First-principles data

Task: estimate the DFT-r2SCAN result for Ba$_{10}$Gd$_{3}$Y$_{2}$Cu$_{15}$O$_{35}$ (Pmmm).
Answer: volume 13 Å3/atom

Task: estimate the DFT-r2SCAN result for LaCu$_{3}$Ru$_{4}$O$_{12}$ (Im$\bar{3}$).
Answer: ΔE$_{f}$ -1.4 eV/atom

Q: What does linear response in r2SCAN give for BaNb$_{4}$O$_{6}$ (P4/mmm)?
A: The electron-phonon mass enhancement parameter λ at the r2SCAN level is 0.26.

Q: What does DFT-r2SCAN give for VCoIr (P6$_{3}$/mmc)?
A: The max. atomic moment is 1.27 μB, the magnetisation μ$_{0M}$ is 0.00 T and the magnitude of the spin polarization at the Fermi level is 0.00 %.

Task: estimate the DFT-r2SCAN result for CsAg$_{3}$Se$_{2}$ (C2/m).
Answer: magnetic moment per atom 0.0 Bohr magnetons per atom

Q: What does AMSET (on r2SCAN's bands) give for NdZnAsO (P4/nmm)?
A: The electron mobility (μ$_{e}$) of the cell's absorber is 134.7 cm² V⁻¹ s⁻¹ and the hole mobility in the cell is 42.1 cm² V⁻¹ s⁻¹.

Q: What does DFT-r2SCAN give for the (001) surface of stannite Cu2ZnGeS4 (I-42m)?
A: The γ$_{surf}$ is 0.5 J/m2.

Q: What does DFT-r2SCAN give for L21 Pd$_{2}$MnAl?
A: The crystallographic density D$_{x}$ is 8.41 g/cm3, the decomposition energy ΔE$_{d}$ (compound minus competing phases) is 17 meV per atom, the cohesive energy of the solid is 4.47 eV/atom and the density of states at the Fermi level is 0.41 per eV per atom.

Q: What does DFT-r2SCAN give for La$_{2}$NiCu$_{3}$ (Pmm2)?
A: The crystallographic density D$_{x}$ is 7.21 g/cm3, the decomposition energy ΔE$_{d}$ (compound minus competing phases) is 6 meV per atom, the cohesive energy of the solid is 4.24 eV/atom and the density of states at the Fermi level is 0.75 per eV per atom.

Q: What does DFT-r2SCAN give for Al$_{2}$TeSe$_{2}$ (I4$_{1}$md)?
A: The ΔE$_{f}$ is -0.9 eV/atom.

Task: estimate the DFT-HSE06 result for Cs$_{2}$MnSn$_{3}$O$_{8}$ (R3m).
Answer: Young's modulus calculated with HSE06 60 GPa, G 22 GPa, bulk modulus 64 GPa and longitudinal sound velocity 4.235 km/s

Task: estimate the DFT-r2SCAN result for Fe$_{2}$ReAl (P4/mmm).
Answer: G 101 GPa and tensile modulus 257 GPa